First-principles data

DFT (r2SCAN) predicts that BaAu8Bi3 (space group P3m1) has a Bi 6p PDOS per atom integrated over occupied states of 3.3 and a bismuth 6p band centre (filled states only, Fermi level at zero) of -3.18 eV.